DFT results

crystal	symmetry	functional	result
UTaN₂	#62	r2SCAN	uranium 6d density of states at the Fermi energy per eV per uranium atom 0.13; uranium 5f density of states at the Fermi energy per eV per uranium atom 1.10; tantalum 5d density of states at the Fermi energy per eV per tantalum atom 0.33; nitrogen 2p density of states at the Fermi energy per eV per nitrogen atom 0.054
LaNiRhGa₂	#129	r2SCAN	lanthanum 5d density of states at the Fermi energy per eV per lanthanum atom 0.65; lanthanum 4f density of states at the Fermi energy per eV per lanthanum atom 0.066; nickel 3d density of states at the Fermi energy per eV per nickel atom 0.45; rhodium 4d density of states at the Fermi energy per eV per rhodium atom 0.21; gallium 4s density of states at the Fermi energy per eV per gallium atom 0.033; gallium 4p density of states at the Fermi energy per eV per gallium atom 0.38
GdCr4Al8	I4/mmm	r2SCAN	gadolinium 5d density of states at the Fermi energy per eV per gadolinium atom 0.41; gadolinium 4f density of states at the Fermi energy per eV per gadolinium atom 0.024; chromium 3d density of states at the Fermi energy per eV per chromium atom 0.39; aluminum 3p density of states at the Fermi energy per eV per aluminum atom 0.14
AgAuZn4	C2/m	r2SCAN	silver 4d density of states at the Fermi energy per eV per silver atom 0.029; gold 5d density of states at the Fermi energy per eV per gold atom 0.041; zinc 3d density of states at the Fermi energy per eV per zinc atom 0.005
Mn2C	P-31m	r2SCAN	manganese 3d density of states at the Fermi energy per eV per manganese atom 0.72; carbon 2p density of states at the Fermi energy per eV per carbon atom 0.14
FeCo₃	#11	r2SCAN	iron 3d density of states at the Fermi energy per eV per iron atom 0.44; cobalt 3d density of states at the Fermi energy per eV per cobalt atom 0.74
Ba₂TiSe₃S	#71	r2SCAN+rVV10	barium 5d density of states at the Fermi energy per eV per barium atom 0.005; titanium 3d density of states at the Fermi energy per eV per titanium atom 0.030; selenium 4p density of states at the Fermi energy per eV per selenium atom 0.036; sulfur 3p density of states at the Fermi energy per eV per sulfur atom 0.076
BaPtP2	P2/m	r2SCAN	barium 5d density of states at the Fermi energy per eV per barium atom 0.12; platinum 5d density of states at the Fermi energy per eV per platinum atom 0.032; phosphorus 3p density of states at the Fermi energy per eV per phosphorus atom 0.064